Relaxed structures from a DFT study of interstitial H near the interface of GeO2 on Ge(110)

They can include metastable forms and reference structures, such as a clean host or a free molecule. Learned potentials proposed many of the starting structures, and made any amorphous part.

A periodic cell (Ge254H9O142, net moment 1 μB), relaxed in HSE06:
405
Lattice="11.3532 12.0419 0 -11.3532 12.0419 0 -0.2367 0.3268 27.2834" pbc="T T T"
Ge 2.761 14.146 0.703
Ge -2.916 18.153 0.725
Ge -2.874 6.124 0.762
Ge 2.617 6.157 0.772
Ge -8.7 10.072 0.833
Ge -2.996 10.124 0.807
Ge 2.647 10.075 0.806
Ge 8.395 10.109 0.817
Ge 1.315 12.175 0.846
Ge -4.172 16.005 0.812
Ge 2.606 18.208 0.777
Ge 1.356 4.045 0.939
Ge -10.023 12.174 0.907
Ge -4.344 12.162 0.91
Ge 7.099 12.169 0.925
Ge -2.756 13.985 0.939
Ge 7.263 16.025 0.888
Ge 1.307 16.115 0.883
Ge 1.184 8.129 1.046
Ge 7.043 8.106 1.046
Ge 8.672 14.001 0.97
Ge -8.583 14.115 0.972
Ge -4.303 8.095 1.055
Ge 1.178 20.18 1.057
Ge 4.214 6.106 2.728
Ge 4.244 14.158 2.708
Ge 4.221 18.139 2.724
Ge -7.2 10.094 2.835
Ge -1.562 10.145 2.835
Ge 4.158 10.104 2.809
Ge 5.585 12.111 2.831
Ge -5.682 16.13 2.801
Ge 5.707 16.14 2.814
Ge -1.513 18.129 2.815
Ge -1.498 6.11 2.852
Ge -5.793 12.11 2.87
Ge -0.036 12.09 2.902
Ge -7.141 14.148 2.912
Ge -1.4 14.123 2.942
Ge -0.041 16.157 2.927
Ge -1.564 22.167 2.866
Ge -0.034 24.105 2.942
Ge -1.351 2.083 2.976
Ge -0.03 4.139 2.952
Ge -5.739 8.107 3.003
Ge -0.146 8.145 3.044
Ge 5.614 8.11 2.999
Ge -0.157 20.166 3.047
Ge 2.821 6.103 4.805
Ge 7.007 12.13 4.843
Ge 2.807 14.14 4.75
Ge 2.822 18.138 4.795
Ge 1.399 4.116 4.92
Ge -2.913 6.105 4.872
Ge 1.38 8.104 4.937
Ge -8.562 10.092 4.875
Ge -2.918 10.131 4.874
Ge 2.798 10.105 4.856
Ge 8.42 10.126 4.884
Ge -9.953 12.103 4.91
Ge -4.345 12.121 4.856
Ge 1.399 12.114 4.873
Ge -8.56 14.138 4.907
Ge -2.913 14.127 4.867
Ge 8.453 14.128 4.871
Ge -4.328 16.141 4.854
Ge 1.397 16.149 4.89
Ge 7.033 16.141 4.876
Ge -2.911 18.137 4.856
Ge 1.373 20.132 4.939
Ge -4.323 8.114 4.986
Ge 7.027 8.106 4.983
Ge 4.212 6.108 6.85
Ge 5.613 12.136 6.847
Ge 4.19 14.138 6.802
Ge 4.214 18.15 6.841
Ge -1.466 2.093 6.864
Ge -0.05 4.107 6.897
Ge -1.476 6.104 6.881
Ge -0.052 8.103 6.914
Ge -7.142 10.108 6.874
Ge -1.467 10.116 6.854
Ge 4.214 10.112 6.861
Ge -11.408 12.12 6.883
Ge -5.741 12.131 6.865
Ge -0.048 12.127 6.86
Ge -7.158 14.136 6.907
Ge -1.468 14.135 6.852
Ge -5.732 16.138 6.867
Ge -0.046 16.143 6.877
Ge 5.621 16.137 6.871
Ge -1.475 18.142 6.868
Ge -0.057 20.142 6.915
Ge -1.476 22.155 6.862
Ge -5.726 8.108 6.98
Ge 5.626 8.104 6.977
Ge 2.774 10.112 8.847
Ge -4.284 12.129 8.829
Ge 7.064 12.132 8.821
Ge 2.765 14.137 8.812
Ge 2.792 18.152 8.85
Ge 1.361 4.117 8.904
Ge -2.872 6.105 8.912
Ge 2.791 6.108 8.859
Ge 1.361 8.099 8.904
Ge -8.583 10.112 8.855
Ge -2.88 10.11 8.866
Ge 8.467 10.111 8.871
Ge -10.001 12.123 8.889
Ge 1.356 12.124 8.868
Ge -8.592 14.136 8.887
Ge -2.873 14.141 8.853
Ge 8.48 14.141 8.861
Ge -4.293 16.146 8.856
Ge 7.057 16.143 8.864
Ge 1.364 16.159 8.883
Ge -2.87 18.148 8.905
Ge 1.359 20.141 8.905
Ge -4.296 8.101 8.975
Ge 7.055 8.1 8.973
Ge -7.115 10.105 10.81
Ge 4.235 10.104 10.811
Ge -5.727 12.123 10.796
Ge 5.624 12.121 10.786
Ge -7.142 14.134 10.846
Ge 4.209 14.134 10.791
Ge -1.443 14.171 10.844
Ge -5.735 16.14 10.833
Ge 5.618 16.14 10.839
Ge -1.445 2.129 10.854
Ge -0.045 4.133 10.915
Ge 4.204 6.098 10.875
Ge -0.03 8.109 10.922
Ge -1.459 10.096 10.86
Ge -0.066 12.123 10.872
Ge -0.044 16.175 10.898
Ge 4.206 18.141 10.868
Ge -0.031 20.154 10.922
Ge -1.464 22.14 10.867
Ge -0.068 24.165 10.888
Ge -1.5 6.12 10.968
Ge -5.718 8.101 10.992
Ge 5.634 8.098 10.99
Ge -1.499 18.164 10.96
Ge -4.192 12.126 12.686
Ge 7.156 12.127 12.681
Ge -8.443 10.149 12.832
Ge 2.906 10.146 12.838
Ge -9.938 12.088 12.838
Ge 1.413 12.085 12.824
Ge -8.566 14.117 12.83
Ge 2.782 14.113 12.779
Ge -2.894 14.175 12.802
Ge 8.455 14.174 12.809
Ge 1.363 4.08 12.927
Ge 2.796 6.099 12.892
Ge 1.454 8.143 12.886
Ge -2.862 10.075 12.858
Ge 8.486 10.075 12.864
Ge -4.411 16.14 12.879
Ge 1.365 16.12 12.908
Ge 6.939 16.137 12.893
Ge 2.795 18.142 12.881
Ge 1.46 20.189 12.881
Ge -2.984 6.107 12.978
Ge -2.982 18.15 12.973
Ge -4.369 8.144 13.087
Ge 6.98 8.144 13.086
Ge -5.479 12.302 14.694
Ge 5.862 12.306 14.684
Ge -1.498 1.944 14.799
Ge -0.035 8.068 14.823
Ge -1.455 10.04 14.842
Ge -6.984 10.372 14.825
Ge 4.359 10.379 14.838
Ge -0.049 12.012 14.778
Ge -1.49 13.984 14.791
Ge -7.143 14.08 14.808
Ge 4.192 14.078 14.767
Ge -0.026 20.11 14.817
Ge -1.455 22.078 14.848
Ge -0.056 24.055 14.783
Ge -0.165 4.005 14.875
Ge -1.455 6.081 14.911
Ge -0.155 16.042 14.865
Ge -5.894 16.191 14.879
Ge 5.439 16.182 14.882
Ge -1.44 18.122 14.893
Ge 4.14 18.279 14.949
Ge 4.139 6.24 14.962
Ge -5.836 8.251 15.181
Ge 5.514 8.257 15.181
O -8.232 10.684 16.033
H -2.342 10.032 16.088
H 9.015 10.022 16.097
O 3.133 10.701 16.066
O -4.321 12.397 16.083
O 7.014 12.417 16.075
O 3.1 13.67 16.112
O 6.716 16.017 16.106
O -4.559 16.064 16.052
O -8.22 13.658 16.161
O 2.999 6.222 16.327
O -10.566 11.983 16.343
O 0.785 11.976 16.345
O 0.833 16.109 16.345
O 3.011 18.252 16.321
O 0.819 4.065 16.357
O 0.808 8.126 16.387
O 0.808 20.145 16.388
O -2.268 6.344 16.48
O -2.225 18.401 16.473
Ge -8.875 12.141 16.724
Ge 2.473 12.164 16.733
Ge -2.879 13.263 16.657
Ge 8.454 13.277 16.663
O -5.225 8.169 16.859
O 6.147 8.183 16.851
H -5.023 11.432 17.209
H 6.323 11.453 17.199
Ge 2.028 7.299 17.288
Ge 2.035 19.322 17.282
O -5.733 10.89 17.606
O 5.622 10.903 17.603
O -2.119 12.064 17.731
O 9.211 12.072 17.732
O -0.231 1.927 17.767
O -0.228 13.977 17.756
Ge 6.903 15.747 17.814
Ge -4.389 15.781 17.759
Ge 0.233 3.58 17.925
O -3.326 14.429 17.889
O 8.008 14.423 17.91
Ge 0.259 15.624 17.917
Ge -2.212 5.823 18.14
O 2.935 8.548 18.075
Ge -2.16 17.888 18.133
O 2.938 20.57 18.075
Ge -5.257 9.336 18.189
Ge 6.117 9.353 18.178
O -8.613 12.198 18.431
O 2.74 12.286 18.439
O -1.099 4.544 18.462
O -3.789 5.15 18.514
O 1.296 6.34 18.543
O -5.891 15.318 18.503
O -1.058 16.602 18.467
O -3.736 17.208 18.499
O 1.321 18.355 18.54
O 5.436 15.243 18.606
O -3.64 9.285 18.847
O 7.742 9.321 18.819
Ge -0.918 12.75 18.798
Ge 10.411 12.75 18.804
O 1.525 3.622 19.075
O 1.552 15.642 19.067
O -1.872 7.135 19.244
O -1.829 19.212 19.226
O 3.819 5.322 19.413
O 0.175 11.527 19.377
O 0.129 23.536 19.356
O 3.832 17.319 19.479
Ge 2.086 5.18 19.589
O -6.27 9.062 19.582
O 5.105 9.068 19.568
Ge 2.094 17.201 19.605
Ge -7.977 8.855 19.73
Ge 3.395 8.888 19.721
Ge -9.544 11.66 19.792
Ge 1.853 11.723 19.823
Ge -6.532 16.041 19.944
Ge -3.085 8.127 20.017
Ge 4.806 15.988 20.047
Ge -3.049 20.204 19.984
O -1.456 1.622 20.178
O -1.466 13.653 20.164
O -8.92 10.159 20.385
O 2.493 10.214 20.381
O -4.379 19.161 20.387
O -4.404 7.084 20.453
O -7.646 15.077 20.838
O 3.149 7.639 20.897
O 3.142 19.645 20.906
O 3.688 15.104 21.023
O 6.181 16.402 21.024
O -5.203 16.459 20.979
O -9.401 12.847 21.052
O 1.971 12.867 21.127
O 1.546 5.429 21.22
O 1.495 17.464 21.213
O -3.833 12.787 21.357
O 7.54 12.797 21.359
O -2.55 21.036 21.44
O -2.584 8.967 21.468
O -6.653 12.513 21.56
Ge -2.333 13.617 21.643
Ge -4.647 17.976 21.602
Ge -4.647 5.882 21.66
O 4.697 12.548 21.67
Ge -7.987 13.612 21.689
Ge 9.038 13.626 21.664
Ge 3.349 13.625 21.863
Ge 1.992 6.931 21.971
O -2.602 15.27 22.04
Ge 1.97 18.95 21.977
O -2.602 3.224 22.095
O 0.567 7.906 22.185
O -5.061 10.386 22.193
O 6.326 10.412 22.188
O 0.566 19.955 22.192
Ge -5.131 12.129 22.304
Ge 6.252 12.154 22.331
O -5.991 6.487 22.603
O 5.398 6.581 22.566
O -3.234 17.79 22.621
O -3.248 5.717 22.701
Ge 7.763 9.572 22.732
Ge -3.638 9.531 22.756
O -1.334 13 22.92
O 10.068 13.019 22.925
O 0.003 10.521 23.032
O 0.053 22.583 23.058
O -8.423 14.015 23.321
Ge -2.662 16.329 23.397
Ge -2.688 4.249 23.48
O 2.694 6.515 23.512
O 2.891 13.927 23.517
O 2.659 18.509 23.517
Ge 0.242 8.901 23.571
O 8.591 10.776 23.645
Ge 0.262 20.952 23.581
O -2.813 10.747 23.662
O -4.139 8.269 23.822
O 7.268 8.317 23.811
Ge -1.256 11.494 23.751
Ge 10.147 11.52 23.768
O -5.056 12.773 23.929
Ge -5.597 7.348 24.05
Ge 5.793 7.429 24.02
O 6.398 12.785 23.953
O -6.704 16.142 24.13
O -1.111 16.576 24.146
O -1.128 4.481 24.22
O -1.199 8.352 24.427
O 4.582 15.925 24.38
O -1.188 20.417 24.431
Ge -8.176 15.268 24.484
O -6.9 8.386 24.596
O 4.481 8.445 24.578
O -3.858 15.832 24.573
O 7.459 15.778 24.638
O 1.789 4.259 24.698
O 1.572 8.743 24.719
O 1.587 20.77 24.728
Ge 3.081 15.121 24.777
O 1.771 16.285 24.828
Ge 2.046 7.064 25.023
H -7.433 12.139 24.952
H 4.002 12.28 25.021
Ge 2.041 19.085 25.029
Ge -5.335 16.58 25.122
O 0.27 2.113 25.181
Ge 0.147 3.862 25.24
O 0.165 14.186 25.161
Ge 0.086 15.938 25.246
O -5.163 18.299 25.244
O -5.212 6.177 25.269
Ge -5.966 12.126 25.292
Ge 5.473 12.196 25.328
Ge 5.978 16.487 25.25
O -0.899 11.651 25.436
O 0.462 6.381 25.478
O 10.48 11.668 25.46
O 0.447 18.424 25.49
O -5.381 10.493 25.62
O 5.992 10.537 25.64
Ge -0.895 7.44 25.891
Ge -0.904 19.497 25.893
Ge 4.76 9.372 26.043
O -7.832 14.456 26.017
Ge -6.602 9.32 26.052
O 3.227 14.343 26.339
Ge -0.458 1.06 26.387
O 3.075 6.745 26.39
Ge -0.517 13.095 26.358
H -6.969 14.733 26.376
O -2.273 18.592 26.443
O 3.068 18.785 26.401
O -2.251 6.534 26.466
O -7.973 10.235 26.615
O 3.37 10.268 26.584
O -5.535 12.986 26.753
O 5.956 13.038 26.768
O -2.036 13.878 26.786
O 9.391 13.92 26.805
O -5.608 16.054 26.764
O -0.121 4.2 26.941
H -2.349 10.43 26.851
H 9.054 10.399 26.87
O 5.78 16.094 26.924
O -0.233 16.272 26.942
O -5.944 8.261 27.24
O 5.389 8.306 27.242
O -0.402 8.54 27.15
O -0.408 20.583 27.16

A periodic cell (Ge254H9O142, charge -1), relaxed in HSE06:
405
Lattice="11.3532 12.0419 0 -11.3532 12.0419 0 -0.2367 0.3268 27.2834" pbc="T T T"
O -5.723 7.833 0.018
Ge -8.302 14.148 0.633
Ge 2.746 14.147 0.71
Ge -2.862 6.117 0.793
Ge 2.59 6.109 0.778
Ge -8.711 10.121 0.828
Ge -3.033 10.116 0.819
Ge 2.646 10.059 0.81
Ge 8.396 10.109 0.823
Ge 1.307 12.167 0.844
Ge -2.908 18.157 0.755
Ge 2.602 18.221 0.784
Ge 1.422 3.928 0.929
Ge -4.381 12.157 0.932
Ge 7.091 12.163 0.94
Ge -9.931 12.308 0.909
Ge -4.176 16.027 0.874
Ge 7.269 16.019 0.886
Ge 1.304 16.125 0.892
Ge -2.792 13.99 0.96
Ge 8.671 13.989 0.985
Ge -4.307 8.068 1.097
Ge 1.196 8.108 1.068
Ge 7.046 8.106 1.057
Ge 1.191 20.208 1.054
Ge 4.209 6.104 2.724
Ge 4.242 14.158 2.708
Ge 4.222 18.143 2.728
Ge -7.206 10.107 2.833
Ge -1.57 10.136 2.834
Ge 4.156 10.103 2.816
Ge 5.58 12.109 2.844
Ge -7.205 14.162 2.82
Ge -5.699 16.118 2.836
Ge 5.706 16.14 2.808
Ge -1.501 18.139 2.83
Ge 0.01 4.124 2.926
Ge -1.463 6.089 2.858
Ge -11.353 12.073 2.904
Ge -5.822 12.142 2.892
Ge -0.044 12.083 2.904
Ge -1.411 14.115 2.948
Ge -0.05 16.151 2.932
Ge -1.541 22.183 2.856
Ge -1.337 2.082 2.982
Ge -5.751 8.116 3.031
Ge 5.608 8.107 3.003
Ge -0.145 20.173 3.046
Ge -0.142 8.146 3.057
Ge 2.823 6.101 4.804
Ge 7.013 12.132 4.847
Ge 2.805 14.139 4.751
Ge 2.819 18.137 4.794
Ge 1.399 4.111 4.921
Ge -2.901 6.099 4.865
Ge 1.382 8.1 4.947
Ge -8.559 10.102 4.874
Ge -2.919 10.136 4.876
Ge 2.796 10.102 4.861
Ge 8.433 10.132 4.874
Ge -9.955 12.11 4.901
Ge -4.349 12.126 4.856
Ge 1.398 12.111 4.872
Ge -8.552 14.141 4.864
Ge -2.914 14.129 4.878
Ge 8.46 14.129 4.87
Ge -4.326 16.146 4.861
Ge 1.395 16.148 4.89
Ge 7.038 16.138 4.87
Ge -2.908 18.141 4.862
Ge 1.381 20.14 4.938
Ge -4.312 8.111 4.993
Ge 7.035 8.114 4.979
Ge 4.215 6.111 6.847
Ge 5.618 12.135 6.849
Ge 4.194 14.137 6.799
Ge 4.218 18.149 6.836
Ge -1.462 2.094 6.865
Ge -0.045 4.107 6.898
Ge -1.472 6.101 6.879
Ge -0.053 8.104 6.917
Ge -7.134 10.109 6.865
Ge -1.467 10.117 6.854
Ge 4.218 10.113 6.863
Ge -11.403 12.122 6.875
Ge -5.737 12.134 6.862
Ge -0.046 12.127 6.86
Ge -7.158 14.137 6.873
Ge -1.463 14.136 6.854
Ge -5.731 16.139 6.861
Ge -0.045 16.145 6.877
Ge 5.625 16.136 6.864
Ge -1.471 18.147 6.869
Ge -0.052 20.145 6.909
Ge -1.471 22.158 6.859
Ge -5.719 8.106 6.981
Ge 5.633 8.107 6.975
Ge -8.574 10.113 8.842
Ge 2.778 10.11 8.849
Ge -4.278 12.133 8.823
Ge 7.068 12.131 8.823
Ge 2.769 14.136 8.808
Ge -4.287 16.149 8.838
Ge 2.798 18.153 8.844
Ge 1.367 4.116 8.905
Ge -2.867 6.102 8.909
Ge 2.794 6.111 8.857
Ge 1.363 8.099 8.903
Ge -2.878 10.111 8.866
Ge 8.475 10.112 8.87
Ge -9.995 12.123 8.878
Ge 1.361 12.122 8.865
Ge -8.584 14.135 8.866
Ge -2.868 14.143 8.851
Ge 8.486 14.139 8.861
Ge 7.062 16.14 8.858
Ge 1.369 16.161 8.879
Ge -2.866 18.152 8.904
Ge 1.367 20.144 8.895
Ge -4.289 8.098 8.975
Ge 7.058 8.104 8.975
Ge -7.098 10.109 10.788
Ge 4.234 10.104 10.818
Ge -5.715 12.128 10.786
Ge 5.628 12.118 10.788
Ge -7.137 14.136 10.834
Ge 4.213 14.13 10.787
Ge -1.436 14.17 10.839
Ge -5.736 16.143 10.797
Ge 5.623 16.135 10.831
Ge -1.439 2.126 10.854
Ge -0.034 4.128 10.921
Ge 4.204 6.1 10.875
Ge -0.026 8.107 10.918
Ge -1.455 10.094 10.858
Ge -11.404 12.128 10.884
Ge -0.062 12.121 10.866
Ge -0.042 16.177 10.89
Ge 4.215 18.138 10.86
Ge -0.021 20.157 10.911
Ge -1.453 22.145 10.865
Ge -1.491 6.114 10.962
Ge -5.709 8.099 10.989
Ge 5.636 8.099 10.995
Ge -1.493 18.171 10.959
Ge -4.181 12.125 12.675
Ge 7.158 12.121 12.685
Ge 2.896 10.148 12.842
Ge -8.421 10.158 12.804
Ge -9.914 12.099 12.831
Ge 1.402 12.088 12.827
Ge -8.535 14.13 12.843
Ge 2.78 14.109 12.771
Ge -2.888 14.177 12.793
Ge 8.458 14.169 12.807
Ge -4.398 16.143 12.819
Ge 1.369 4.076 12.94
Ge 2.799 6.097 12.898
Ge 1.453 8.139 12.883
Ge -2.852 10.074 12.86
Ge 8.495 10.072 12.863
Ge 1.367 16.117 12.896
Ge 6.945 16.132 12.882
Ge 2.802 18.136 12.868
Ge 1.491 20.199 12.851
Ge -2.973 6.097 12.969
Ge -2.974 18.154 12.974
Ge -4.354 8.137 13.081
Ge 6.982 8.146 13.093
Ge -5.467 12.298 14.679
Ge 5.856 12.295 14.683
Ge -1.502 1.934 14.801
Ge -0.036 8.057 14.818
Ge -6.967 10.365 14.793
Ge 4.344 10.376 14.845
Ge -0.064 12.025 14.784
Ge -1.507 14 14.8
Ge -7.099 14.095 14.83
Ge 4.191 14.073 14.756
Ge -5.831 16.218 14.829
Ge 0.017 20.121 14.781
Ge -1.432 22.072 14.836
Ge -0.044 24.056 14.765
Ge -0.155 3.989 14.898
Ge -1.452 6.067 14.906
Ge -1.45 10.038 14.851
Ge -0.144 16.041 14.857
Ge 5.443 16.172 14.866
Ge -1.395 18.141 14.872
Ge 4.149 18.27 14.93
Ge 4.15 6.23 14.964
Ge -5.833 8.241 15.16
Ge 5.508 8.258 15.19
O -4.355 16.214 15.856
O -8.245 10.669 15.972
H -2.336 10.029 16.098
H 9.055 10.005 16.096
O 3.126 10.707 16.082
O -4.307 12.38 16.064
O 6.999 12.397 16.081
O 3.106 13.675 16.11
O 6.709 15.981 16.097
O -8.174 13.643 16.177
O 3.027 6.181 16.344
O -10.552 12.005 16.324
O 0.776 12.004 16.348
O 0.863 16.09 16.326
O 3.041 18.245 16.32
O 0.823 4.024 16.389
O 0.823 8.086 16.374
O 0.842 20.143 16.36
O -2.289 6.338 16.461
O -2.059 18.523 16.488
Ge -8.858 12.121 16.699
Ge 2.465 12.177 16.734
Ge -2.919 13.31 16.668
Ge 8.443 13.254 16.66
O -5.262 8.141 16.852
O 6.134 8.178 16.861
H -5.021 11.412 17.18
H 6.311 11.429 17.222
Ge 2.027 7.249 17.285
Ge 2.061 19.325 17.266
O -5.745 10.87 17.553
O 5.614 10.89 17.645
Ge -4.309 15.977 17.58
O 9.189 12.042 17.729
O -0.258 1.893 17.774
O -2.166 12.125 17.758
O -0.252 14.008 17.786
Ge 6.89 15.723 17.807
Ge 0.2 3.545 17.945
O 7.999 14.403 17.909
O -3.469 14.487 17.853
Ge 0.302 15.636 17.911
Ge -2.241 5.81 18.118
O 2.914 8.51 18.077
O -5.953 15.865 18.091
Ge -2.03 17.978 18.136
O 2.954 20.576 18.067
Ge -5.28 9.323 18.167
Ge 6.101 9.33 18.205
O -1.143 4.517 18.434
O -8.607 12.098 18.403
O 2.712 12.309 18.442
O -3.617 17.311 18.427
O -3.818 5.141 18.492
O 1.263 6.284 18.514
O -0.985 16.646 18.472
O 1.349 18.362 18.53
O 5.429 15.22 18.61
O -3.655 9.268 18.803
Ge 10.383 12.717 18.811
Ge -0.956 12.79 18.826
O 7.721 9.289 18.85
O 1.605 15.647 19.049
O 1.43 3.589 19.168
O -1.891 7.121 19.22
O -1.762 19.27 19.278
O 0.139 11.567 19.399
O 0.109 23.505 19.352
O 3.859 17.323 19.488
O 5.072 9.031 19.582
O -6.276 9.086 19.581
Ge 2.121 17.212 19.603
Ge 1.947 5.166 19.672
O 3.677 5.226 19.692
Ge -7.982 8.852 19.731
Ge 3.357 8.877 19.721
Ge -6.512 15.988 19.731
Ge -9.562 11.629 19.771
Ge 1.827 11.741 19.824
Ge -3.103 8.119 19.984
O -7.108 14.401 20.042
Ge -3.055 20.184 20.023
Ge 4.815 15.977 20.053
O 9.864 13.63 20.178
O -1.566 13.68 20.171
O -4.422 7.082 20.436
O -8.944 10.136 20.394
O 2.462 10.222 20.356
O -4.366 19.102 20.38
O 3.065 7.633 20.888
O -5.265 16.411 20.88
O 3.138 19.633 20.896
O -9.371 12.857 20.982
O 3.693 15.104 21.035
O 6.194 16.394 21.02
O 1.955 12.881 21.129
O 1.304 5.525 21.237
O 1.5 17.464 21.204
O -2.6 8.986 21.413
O 7.5 12.834 21.384
O -3.959 12.857 21.373
Ge -7.914 13.698 21.407
O -2.576 21.031 21.472
Ge -4.718 17.911 21.574
Ge -4.654 5.884 21.652
O 4.671 12.535 21.682
Ge -2.426 13.635 21.657
Ge 9.022 13.622 21.677
Ge 3.336 13.627 21.872
Ge 1.895 6.979 21.984
Ge 1.967 18.949 21.979
O -2.553 3.233 22.09
O -6.817 12.526 22.065
O -2.662 15.282 22.078
O 0.528 8.021 22.212
O -5.076 10.408 22.179
O 6.315 10.419 22.196
O 0.559 19.947 22.195
Ge -5.16 12.144 22.409
Ge 6.228 12.157 22.354
O -8.423 15.037 22.392
O 5.352 6.565 22.538
O -6.004 6.48 22.595
O -3.246 5.722 22.676
Ge -3.653 9.533 22.709
O -3.343 17.747 22.652
Ge 7.737 9.568 22.764
O -1.399 13.007 22.906
O 10.049 12.989 22.921
O 0.036 10.597 23.116
O 0.023 22.569 23.057
Ge -2.69 4.261 23.471
O 2.624 6.522 23.5
O 2.878 13.932 23.524
Ge -2.747 16.311 23.458
O 2.662 18.517 23.519
Ge 0.243 8.966 23.639
O -2.803 10.71 23.631
Ge 0.248 20.944 23.585
O 8.567 10.768 23.682
O -4.136 8.249 23.753
O 7.235 8.302 23.817
Ge -1.29 11.523 23.77
Ge 10.129 11.508 23.794
Ge -5.595 7.349 24.037
Ge 5.779 7.376 24.01
O 6.356 12.786 23.975
O -4.863 12.662 24.053
Ge -8.271 15.363 24.092
O -6.78 16.249 24.241
O -1.184 16.574 24.187
O -1.162 4.533 24.254
O 4.551 15.951 24.387
O -1.201 20.408 24.437
O -1.2 8.402 24.477
O -6.869 8.398 24.622
O 4.468 8.398 24.58
O -3.935 15.784 24.627
O 7.427 15.764 24.586
O 1.755 4.277 24.712
O 1.578 20.766 24.727
O 1.583 8.757 24.76
H -7.275 11.776 24.84
O -8.099 13.812 24.848
Ge 3.055 15.135 24.779
O 1.731 16.283 24.803
Ge 2.033 7.062 25.042
H 3.966 12.268 25.046
Ge 2.029 19.082 25.032
O 0.159 2.122 25.122
Ge 0.119 3.865 25.246
O -5.194 6.175 25.248
O 0.134 14.189 25.168
Ge 5.971 16.488 25.237
Ge -5.394 16.562 25.218
O -5.137 18.28 25.245
Ge -5.872 11.992 25.329
Ge 5.438 12.176 25.348
Ge 0.05 15.943 25.252
O 0.445 6.402 25.506
O -0.996 11.685 25.465
O 0.433 18.421 25.482
O -0.862 23.699 25.478
O 5.97 10.515 25.618
O -5.256 10.384 25.79
H -8.127 13.912 25.819
Ge -0.904 7.463 25.925
Ge -0.911 19.495 25.904
Ge 4.756 9.334 26.037
Ge -6.562 9.264 26.122
O 3.207 14.361 26.34
Ge -0.446 1.066 26.396
O 3.065 6.754 26.405
Ge -0.55 13.113 26.38
O 3.058 18.771 26.398
O -2.267 6.557 26.485
O -2.273 18.592 26.468
O -7.938 10.189 26.65
O 3.381 10.246 26.598
O -5.626 12.91 26.793
O 5.92 13.01 26.794
O -2.047 13.928 26.812
O 9.374 13.882 26.825
H -2.379 10.413 26.868
H 9.044 10.406 26.868
O -5.635 16.109 26.871
O 5.793 16.09 26.911
O -0.108 4.183 26.954
O -0.236 16.281 26.953
O 5.405 8.287 27.242
O -0.408 8.552 27.192
O -0.402 20.586 27.161
